{"compound": "Si", "system": "pair made of N on a lattice site and Au on a lattice site (N_Si–Au_Si), charge +1, spin 1/2, about C1 symmetry, nucleus: Si with 4 Si at 2.35 to 2.39 Å, 5.97 Å from the atom with the most spin", "method": "PBEsol on HSE06 geometries", "remark": "the isotropic part lacks core polarization", "isotropic ²⁹Si hyperfine coupling a [MHz]": -11.0, "axial ²⁹Si hyperfine coupling b (A∥ = a + 2b) [MHz]": -2.98}
{"compound": "SiH3(NiPr2) on hydroxylated α-cristobalite SiO2(101) with 4.9 Q3 silanols per nm²", "system": "intact molecule, surface coverage 0.61 nm^-2", "method": "HSE06-D3//r2SCAN+rVV10", "remark": "the same calculation in r2SCAN+rVV10 missed its lab check", "adsorption energy (negative if bound) [eV]": -0.82}
{"compound": "the aqueous cleavage of the Si-H bond of Si(SiH3)3-H (a cluster model of silicon) by OH⁻", "system": "3 further explicit waters, etchant at 1 mol/L, associative path", "method": "LC-ωPBE-D3(BJ)/SMD//B3LYP-D4", "remark": "this method missed its lab check", "Gibbs energy of the reactant complex relative to the separated reactants (25 °C) [kJ/mol]": 35.8, "Gibbs energy of the first transition state relative to the separated reactants (Si-O forms, 25 °C) [kJ/mol]": 60.1, "Gibbs energy of the intermediate relative to the separated reactants (adduct, 25 °C) [kJ/mol]": 50.4, "Gibbs energy of the second transition state relative to the separated reactants (Si-H breaks and H transfer, 25 °C) [kJ/mol]": 79.0, "Gibbs energy of the product complex relative to the separated reactants (25 °C) [kJ/mol]": -45.1}
{"compound": "Mg-doped anatase TiO2 (1 Mg substituting for Ti and 1 interstitial Mg per 16 formula units)", "system": "lowest-energy configuration found, zero stress, space group Pmm2, ideal anatase axes a ≤ b", "method": "r2SCAN+rVV10", "remark": "not checked against measurements", "lattice constant a [Å]": 3.808, "lattice constant b [Å]": 3.834, "lattice constant c [Å]": 9.429, "volume per formula unit [Å³]": 34.42}
{"compound": "SiBrCl2_ads → SiBrCl_ads + Cl_ads on silicon-terminated TiSi2(111) with the C54 structure", "method": "rev-vdW-DF2", "remark": "this method missed its lab check", "activation barrier from the adsorbed reactant [eV]": 0.20}
{"compound": "Mo(110) with 0.9 F per nm² on its terrace", "system": "etch step *MoF4 + *F → MoF5(g) (the Mo is an adatom, and takes F from the terrace), 1.12 nm² cell", "method": "rev-vdW-DF2//r2SCAN+rVV10", "remark": "not checked against measurements", "reaction energy (to the adsorbed products, before desorption) [eV]": 0.94, "reaction energy (to the adsorbed product in its lowest form found) [eV]": 0.67}
{"compound": "tetragonal (P42/nmc) ZrO2 with Y on 3.12% of the cation sites and F on 1.56% of the anion sites", "system": "stress-free, one quasi-random Zr31YO63F cell", "method": "LDA", "remark": "the same calculation in r2SCAN+rVV10 missed its lab check", "energy relative to the polar Pca21 phase [meV per formula unit]": 10.9}
{"compound": "a-Ga-Zn-O (Ga:Zn = 2:1) containing an O_i defect", "system": "site whose q = 0 relaxed structure is a peroxide, cation distances 1.94 Å (Ga) and 1.96 Å (Ga) for one O, 1.89 Å (Ga) and 2.33 Å (Zn) for the other", "method": "HSE06", "remark": "a learned potential made the glass; not checked against measurements, and a related check on crystals missed; a single hole may be bound too weakly; one site in one model", "effective correlation energy U [eV]": 0.01}